An O atom (bonded to 3 Al at 1.78 to 2.01 Å and 1 Hf at 2.66 Å; 2.4 Å from the defect's centre; 1.5 Å into the amorphous Al2O3 from the interface) at an O vacancy (charge 0; 0.3 Å into the amorphous Al2O3 from the interface) in a stack of a-HfO$_{2}$-coated a-Al$_{2}$O$_{3}$ was studied in PBEsol ΔSCF on HSE06 geometries (remark: atoms' shifts narrowly missed their lab check; one small model of the interface), where its O 1s CLS vs. mean BE inside defect-free a-Al$_{2}$O$_{3}$ equals 0.22 eV, its initial-state contribution to the O 1s core-level shift relative to the mean line position inside defect-free amorphous Al$_{2}$O$_{3}$ equals 0.59 eV and its final-state contribution to the O 1s core-level shift relative to the mean line inside defect-free amorphous Al$_{2}$O$_{3}$ equals -0.37 eV.
A random atom in amorphous In-Ga-Zn-O (In:Ga:Zn = 2:3:1) (defect-free) was studied in HSE06 ΔSCF on r2SCAN geometries (remark: not checked against measurements; a learned potential made the glass), where its mean shift in O 1s core-electron binding energy (ΔCEBE) across the 3 sites whose first coordination shell is 1 In, 1 Ga and 1 Zn, measured from the O average in the defect-free film equals 0.09 eV, its site-averaged Zn 2p CLS (16 sites, site BE minus mean Zn BE in the defect-free film) equals 0.11 eV, its ΔBE(Zn 2p) relative to the Zn mean in the defect-free film (min of 16 sites) equals -0.20 eV, its highest of 16 site-resolved zinc 2p binding-energy shifts, with the zinc mean in the defect-free film taken as zero equals 0.42 eV, its dispersion (1 s.d.) of zinc 2p core-level shifts among 16 sites equals 0.17 eV and its mean shift in Zn 2p core-electron binding energy (ΔCEBE) across the 12 sites whose first coordination shell is 4 O, measured from the Zn average in the defect-free film equals 0.11 eV.
Within HSE06 ΔSCF on r2SCAN geometries, F on O's site next to Si on La's site in hexagonal La2O3 (P-3m1) (charge +2, on the O site with 6 La at 2.73 Å, atom: O with 1 Si at 1.65 Å and 3 La at 2.65 to 2.85 Å, 1.7 Å from the defect) (remark: such values missed their lab check) is found to have an oxygen 1s core-electron binding energy minus its value at the same site in the defect-free lattice of 1.32 eV and an O 1s XPS chemical shift vs. the mean of all oxygen sites in the defect-free crystal of 1.45 eV.
Within PBEsol ΔSCF on HSE06 geometries, an O atom (bonded to 1 S at 1.71 Å, 1 Al at 1.84 Å and 1 In at 2.15 Å; bonded to the added S; at the interface) at an O vacancy with added S (charge +2; 0.7 Å into the amorphous InGaZnO4 from the interface) in a stack of a-Al$_{2}$O$_{3}$-coated a-InGaZnO$_{4}$ (remark: atoms' shifts narrowly missed their lab check; one small model of the interface; includes a wider rearrangement of the stack; atoms move off their sites) is found to have a core-level O 1s binding-energy shift (relative to the mean line inside the atom's own layer without the defect) of 1.31 eV, an initial-state part of the O 1s shift (relative to the mean line inside the atom's own layer without the defect) of 2.26 eV and a final-state (screening) part of the O 1s shift (relative to the mean line inside the atom's own layer without the defect) of -0.95 eV.